With HSE06, we obtain for B$_{3}$AlSb$_{3}$As (Amm2, orthorhombic) (under an applied pressure of 1.5 GPa) a calculated minimum vertical band gap of 1.104 eV.
Calculations on NiSnF$_{6}$ (R$\bar{3}$, rhombohedral) (under an applied pressure of 2.5 GPa) with WC+U yield a net magnetic moment μ of 0.25 μB per atom.
With HSE06, we obtain for Al$_{2}$CO (aluminium monoxycarbide) (R$\bar{3}$m, rhombohedral) a unit-cell parameter a of 3.058 Å, a lattice constant c of 29.22 Å, a ρ of 3.452 g/cm^3, an average distance from each atom to its closest neighbor of 1.947 Å, a d$_{min}$(C–first shell) of 1.930 Å and a maximum first-shell bond length around carbon of 2.186 Å. Experiment gives Al2CO (wurtzite, P63mc) a density of 3.09 g/cm³ (X-ray density).
Calculations on Sr$_{3}$Ca$_{3}$GeO$_{8}$ (C2/m, monoclinic) with PBEsol yield a modulus of rigidity (Hill average) of 62.30 GPa, a Young's modulus (Voigt–Reuss–Hill average) of 155.6 GPa, a maximum zone-centre vibrational frequency of the computational cell of 529.8 cm^-1, an alloy formation enthalpy from the Fm$\bar{3}$m parent compounds Ca$_{6}$GeO$_{8}$ and Sr$_{6}$GeO$_{8}$ of 30.30 meV per atom, a Poisson's ratio (Hill) of 0.249 and a speed of sound (longitudinal, polycrystalline) of 6.605 km s⁻¹.
With r2SCAN, we obtain for Li$_{2}$InGaTe$_{4}$ (I$\bar{4}$, tetragonal) a unit-cell parameter a of 6.432 Å, a lattice constant c of 12.27 Å, a ρ of 4.639 g/cm^3 and an average distance from each atom to its closest neighbor of 2.688 Å.
Calculations on ordered Al$_{0.5}$In$_{1.5}$O$_{3}$ (R3, rhombohedral) with HLE16 yield a calculated bandgap energy of 2.74 eV.
Calculations on Na$_{2}$CuPS$_{4}$ (I$\bar{4}$2m, tetragonal) with r2SCAN (remark: doubtful) yield a directionally averaged hole effective mass (harmonic mean) of 1.510 m_0.
With PBEsol, we obtain for Cd$_{2}$B (P$\bar{3}$m1, trigonal) a B$_{0}$ of 93 GPa.